Simulation summary

Crystal & Space group & Case & Theory & Remark & Theoretical band gap [eV] & expt. \\
\hline
BaMnP(100) slab & P4/nmm & 7.5 Å slab & HSE06 & - & 0.0 & - \\
β-TaNO(110) slab & - & 10.5 Å slab & PBEsol & - & 1.7 & bulk TaNO (P21/c): band gap 2.5 eV \\
CsRbCu2F6 & I422 & - & MS2 & - & 0.0 & - \\
Pt7Ag4 & C2/m & (001) surface, 13.4 Å film & r²SCAN & - & 0.0 & - \\
ordered CdSiAs$_{1.5}$P$_{0.5}$ & C2 & - & GW (G0W0@r2SCAN) & - & 1.8 & - \\
LiAuH2 & R-3m & (10-10) surface, 9.1 Å film & HSE06 & - & 0.8 & - \\
TiMo(100) slab & Pmmn & 6.6 Å slab & HISS & - & 0.0 & - \\
Cs$_3$Ag$_2$Cl$_3$Br$_2$(100) slab & I4/mmm & 5.1 Å slab & HSE06 & - & 4.1 & - \\
ordered Ba$_{0.5}$Sr$_{0.5}$PtGa & P$\bar{3}$m1 & - & r2SCAN+SOC & - & 0.0 & - \\
MgHgZnTe$_3$ & Cm & - & HSE06 & - & 1.6 & - \\
MgPdF4 & - & (010) film, about 13 Å thick ({110} on the underlying tetragonal axes) & HSE06 & - & 0.0 & - \\
ZrTa$_2$N(100) slab & P4/nmm & 6.6 Å slab & HSE06 & - & 0.0 & - \\
Ta4V4Fe3Co & P4/nbm & - & HSE06 & doubtful: the cell isn't fully relaxed & 0.0 & - \\
PdPtAs$_4$(001) slab & P2$_1$/c & 9.0 Å slab & PBEsol & - & 0.0 & - \\
Cu$_2$GeTe$_3$ & - & (010)-cut slab, ca. 13 Å thick & PBEsol & - & 0.0 & - \\
CoNi$_4$Ag$_3$ & Cmmm & - & N12 & - & 0.0 & - \\
Cd$_3$SnSe$_4$(100) slab & I$\bar{4}$2m & 15.6 Å slab & HISS & - & 0.7 & - \\
Mg$_3$Y$_3$PtPd$_2$ & P$\bar{6}$2m & - & r²SCAN & - & 0.0 & - \\
Pt$_3$Ga(101) slab & I4/mcm & 4.5 Å slab & rev-vdW-DF2 & - & 0.0 & - \\
TiIrAu(100) slab & C2/m & 17.4 Å slab & PBEsol & - & 0.0 & - \\
CoPdNi$_4$ & P3m1 & - & HSE06 & - & 0.0 & - \\
Fe2CoB2 & P4/mbm & - & HSE06 & - & 0.0 & - \\
YNi$_4$As$_2$(001) slab & P4$_2$/mnm & 5.6 Å slab & r²SCAN & - & 0.0 & - \\
Ba$_2$Ag$_4$BiAs$_3$ & P$\bar{4}$m2 & - & PBEsol & - & 0.0 & - \\
Ca$_4$Mg$_2$Co$_3$Rh & C2 & - & HISS & - & 0.0 & - \\
NaTaN$_2$ & R$\bar{3}$m & - & LDA & - & 1.2 & - \\
KNa2 & P63/mmc & (10-10) surface, 12.7 Å film & PBEsol & - & 0.0 & - \\
Ta$_2$CoSi$_2$(100) slab & C2/m & 12.6 Å slab & r²SCAN & - & 0.0 & - \\
Ti4VGe3 & I4/mcm & (100) surface, 9.9 Å film & r²SCAN & - & 0.0 & - \\
Hf$_3$Ti$_3$GeSi$_2$(10$\bar{1}$0) slab & P$\bar{6}$2m & 6.0 Å slab & HSE06 & - & 0.0 & - \\
In2Al2Se3Te & Pm & - & rSCAN & - & 1.3 & - \\
ordered Cd$_{1.5}$Hg$_{0.5}$GeTe$_4$ & C2 & - & LC-ωPBE & - & 6.1 & - \\